| Formula | System | Functional | Remark | Result |
|---|---|---|---|---|
| the reaction BHOC(CH3)(CHC(CH3)(O))* → acac* + BH* on Ru(10-11) | acac: acetylacetonate | harmonic transition-state theory on RPBE//rev-vdW-DF2 | a lower path, on which other bonds change too, may exist; the barrier may be too low, as DFT didn't follow the whole path | log10 of the forward rate constant in s⁻¹ (200 °C) 2.3; log10 of the forward rate constant in s⁻¹ (300 °C) 4.3; log10 of the forward rate constant in s⁻¹ (400 °C) 5.6; log10 of the backward rate constant in s⁻¹ (300 °C, per site at unit coverages) 0.6 |
| formation of CH* and adsorbed atomic carbon from CHC* on molybdenum (110) precovered with O at an areal density of 6.2 at./nm² | slab area 1.12 × 10⁻¹⁴ cm² per cell | harmonic transition-state theory on RPBE//rev-vdW-DF2 | - | log10 of the forward rate constant in s⁻¹ (200 °C) -1.2; log10 of the forward rate constant in s⁻¹ (300 °C) 1.4; log10 of the forward rate constant in s⁻¹ (400 °C) 3.1 |